DFT results

Calculations on orthorhombic Ta3I7(001) covered by cubic ZrN(100) with r2SCAN+rVV10 with HSE06 band edges (remark: this method failed a lab check: a barrier's change between two metals on one substrate) yield a Schottky barrier to the conduction band of 0.59 eV and a Schottky barrier to the valence band of 0.65 eV.